## CaMg5Se6 (space group C2/m)
r2SCAN+rVV10 results
CBM effective mass: 0.36 m_e